Computed values

Formula  Symmetry  Case  Method  Remark  Result
the gas-phase dissociative ionization e⁻ + InMe(Me-amd) → In(Me-amd) + CH3⁺ + 2 e⁻  -  Me-amd: N,N'-dimethylacetamidinato  PBE0-D3(BJ)//ωB97X-D3(BJ)  not checked against measurements  E_th (thermochemical, 0 K) 10.91 eV
gaseous GeCl(OH)  -  name: chloro(hydroxo)germanium  ωB97M-V//ωB97X-D3(BJ)  -  multiplicity of the electronic ground state 1
the gas-phase reaction [InH2(NEt2)]2 → 2 InH2(NEt2)  -  -  ωB97M(2)//PBE0-D3(BJ)  not checked against measurements  enthalpy of dissociation at 298 K 210.0 kJ/mol
isolated neutral Co–Y diatomic system  -  lowest-energy spin-unrestricted solution found  scalar-relativistic r2SCAN  -  ⟨S^2⟩ at 0.25 Å separation 0.00; ⟨S^2⟩ at 0.3 Å separation 2.01; ⟨S^2⟩ at 0.35 Å separation 2.02; ⟨S^2⟩ at 0.4 Å separation 2.01; ⟨S^2⟩ at 0.45 Å separation 2.01; ⟨S^2⟩ at 0.5 Å separation 2.09
clean NiAl(110) surface with an adsorbed Co_4 cluster  -  lowest-energy geometry found, no chemical reaction with the support  r2SCAN+rVV10  this method missed its lab check  E_b/n relative to isolated adatoms (positive = attractive) 0.21 eV; energy required to detach a single atom from the cluster onto the bare surface as an isolated adatom 0.52 eV; average binding energy per atom of the supported cluster, free-atom reference (positive = bound) 3.86 eV; ΔE of fission into supported clusters of size 2 and 2 0.75 eV
pristine tungsten (110) substrate  -  Cl atom (in Cl3Hf; bonded to Hf, and to W of the surface; one of 2 alike) of the adsorbed product of the step HfCl4 → HfCl3* + Cl*, 0.88 nm⁻² coverage  PBEsol ΔSCF on r2SCAN+rVV10 geometries  not checked against measurements; the product may have lower forms  Cl 2p3/2 XPS chemical shift referenced to Cl bonded to Hf in the free HfCl4 molecule after addition of the adsorbate-free surface's work function -2.01 eV
monoclinic HfO2  P21/c  Sn on Hf's site, net spin 0 μB at charge 0 and 1 μB at charge -1  HISS  one charge is never the lowest (negative U); such values missed their lab check  vertical absorption energy for exciting an electron from the defect at charge -1 to the conduction band 2.57 eV
Cr on Mo's site beside O on S's site in free-standing monolayer 2H-MoS2  -  -  HSE  may be a broken-symmetry spin state; such sites, shapes and spins missed their lab check  spin magnetic moment per supercell, charge state +1 1 μ_B; spin magnetic moment per supercell, charge state 0 0.0 μ_B; spin magnetic moment per supercell, charge state -1 1 μ_B
amorphous In-Ga-Zn oxide (In:Ga:Zn = 2:2:1)  -  O atom (bonded to 1 In, 2 Ga and 1 Zn; 3.46 Å from the defect) at interstitial H (charge -1; as a hydroxyl; nearest metals Ga at 2.7 Å, Zn at 2.7 Å, In at 2.9 Å, In at 2.9 Å and In at 3.1 Å)  HSE06 on r2SCAN geometries  such values missed their lab check; a learned potential made the glass; metals trap two of the electrons, and in HSE06 such forms are almost never as stable as charge +1  ¹⁷O QCC (C_Q) 4.86 MHz
1,2,4-triazole adsorbed on TiN(111), with a full layer of NH in the places of the next N  -  coverage 1.08 per nm², intact  rev-vdW-DF2  not checked against measurements; an idealized termination  adsorption energy E_ads (negative = exothermic) -0.47 eV
adsorbate-free InN(10-10)  -  reaction Ga(CH3)3(g) → Ga(CH3)2* + CH3* (dissociative adsorption; Ga(CH3)2 goes to the N atom and CH3 to the In atom) at two bonded surface atoms (bare In and bare N), 1.61 nm² simulation cell  r2SCAN+rVV10  this method missed its lab check on barriers  activation energy from the adsorbed state 0.07 eV; TS energy vs. separated reactants -1.86 eV; barrier for the reverse reaction 0.72 eV
gaseous CoF(CO)3⁺  -  quartet, cation of: tricarbonylfluorocobalt  ωB97M-V//ωB97X-D3(BJ)  a ground state's spin is unsure  E_el(doublet) − E_el(quartet) 0.28 eV
the gas-phase dissociative electron attachment e⁻ + Zr(NMe2) → Zr⁻ + NMe2  -  -  PBE0-D3(BJ)//ωB97X-D3(BJ)  not checked against measurements; a ground state's spin is unsure; an atom's spin-orbit lowering may be too small  E_th (thermochemical, 0 K) 2.90 eV
amorphous In-Ga-Zn oxide (In:Ga:Zn = 4:2:3)  -  In atom (bonded to 5 O; to 6 O without the defect; 2.31 Å from the defect) at an O vacancy (charge 0; the missing O was bonded to 2 In and 1 Ga; nearest metals Ga at 1.4 Å, In at 1.8 Å, In at 2.3 Å, Zn at 2.7 Å and Zn at 3.4 Å)  r²SCAN  such values missed their lab check, which had only other elements; a learned potential made the glass  ¹¹⁵In C_Q 218 MHz; quadrupole asymmetry parameter η 0.03
an intermediate of the gas-phase ligand exchange AlF3 + BCl3 → AlClF2 + BCl2F  -  singlet, with both the old and the new bonds  ωB97M-V//ωB97X-D3(BJ)  not checked against measurements  enthalpy change from the free reactants at 298 K -71.0 kJ/mol
pristine rhodium (111) substrate  -  C atom (bonded to H, 2 C and Ru; C-C 1.41 to 1.43 Å, C-Ru 2.28 Å; one of 3 alike) of intact adsorbed Ru(EtCp)2, 1.01 nm⁻² coverage  RPBE ΔSCF on r2SCAN+rVV10 geometries  not checked against measurements; partly dissociated, with a bond stretched by over 18%  shift in carbon 1s binding energy from that of carbon bonded to H, 2 C and Ru in gaseous bis(ethylcyclopentadienyl)ruthenium, 1.43, 1.43 and 2.18 Å from its non-hydrogen neighbors, once the adsorbate-free surface's work function is added -0.22 eV
InGaZnO4 in a low-density amorphous state at 5.53 g/cm³  -  Zn atom (bonded to 5 O; 3.65 Å from the defect) at an O vacancy holding one H (charge +1; as H on metal; the missing O was bonded to 3 In and 1 Zn; nearest metals In at 1.8 Å, In at 2.5 Å, In at 2.8 Å, In at 2.9 Å and Zn at 3.0 Å)  LAK on r2SCAN geometries  such values missed their lab check; a learned potential made the glass  C_Q (e²qQ/h) of ⁶⁷Zn -4.7 MHz
alpha-Al2O3  R-3c  N_O, charge +2, spin 1/2, about C1 symmetry, nucleus: N with 1 O at 1.44 Å and 3 Al at 1.96 to 2.11 Å, part of the defect and with the most spin  HSE  -  nitrogen-14 hyperfine interaction tensor eigenvalue closest to zero -7.99 MHz; ¹⁴N HFC principal value A_ii (second largest in magnitude) -8.69 MHz; ¹⁴N HFC tensor principal value of greatest magnitude 110 MHz; core spin-polarisation contribution to the ¹⁴N Fermi contact term -39.2 MHz
gas-phase dissociative electron attachment e⁻ + As(NMe2) → As⁻ + NMe2  -  -  B2GP-PLYP-D3(BJ)//ωB97X-D3(BJ)  not checked against measurements; a ground state's spin is unsure  E_th (thermochemical, 0 K) 1.51 eV
a-Ta2O5 with an OH site density of 4.7 sites/nm²  -  reaction BuSH → SBu* + H* (by S-H scission; BuSH = butanethiol), 1.27 nm² periodic slab model  r2SCAN+rVV10  not checked against measurements; one patch of a glass that a learned potential made; the slab has a lower form  reaction energy from the separated reactants to the adsorbed products -0.71 eV
a (111) superlattice of rock-salt MgO and CaO  -  1 and 1 cation planes in turn, stress-free, space group R-3m  r2SCAN+rVV10  not checked against measurements  average bond length d_av of Mg 2.174 Å; shortest Mg bond length 2.174 Å; effective coordination number (ECoN) of Mg 6; maximum displacement of magnesium atoms from their ideal sites 0.00 Å; average bond length d_av of Ca 2.324 Å; shortest Ca bond length 2.324 Å
Os  P63/mmc  free-standing 1.08 nm thick (0001) film, 5 monolayers  RPBE on rescaled r2SCAN geometries  -  N(E_F) 1.18 states/(eV atom)
reaction 2 Ni(acac)2(g) + SiHCl3(g) + 15 H2(g) → Ni2Si(s) + 10 C2H4(g) + 3 HCl(g) + 8 H2O(g)  -  acac: acetylacetonate  r2SCAN+rVV10//rev-vdW-DF2  this method missed its lab check, putting depositions too far uphill  reaction energy from total electronic energies 2.09 eV; thermodynamic driving force as ΔG of reaction at 200 °C, each gas at 1 bar -0.42 eV; thermodynamic driving force as ΔG of reaction at 300 °C, each gas at 1 bar -1.29 eV; thermodynamic driving force as ΔG of reaction at 400 °C, each gas at 1 bar -2.09 eV
hexagonal La2O3  -  v_O, charge -1, spin 1/2, on the O site with 6 La at a mean 2.73 Å, about C3v symmetry, nucleus: O with 4 La at 2.31 to 2.42 Å, 2.42 Å from the atom with the most spin, mean of 3 alike  HSE  this charge is never the stable one; the defect's images may have set the spin's place  principal component of A(¹⁷O) with the smallest absolute value 1.12 MHz; principal component of A(¹⁷O) with the second-largest magnitude 1.18 MHz; principal component of A(¹⁷O) with the largest absolute value -9.28 MHz; core spin-polarisation contribution to A_iso(¹⁷O) 2.37 MHz